Simulation summary

substitutional Si on the Co sublattice at the Σ5 (310)/[001] STGB in fluorite CoSi2, substituting on the most open Co site, one antisite atom per 0.89 nm²; r2SCAN (remark: not checked against measurements); ΔE_seg from a substitutional site in bulk CoSi2 (negative = attractive) -0.02 eV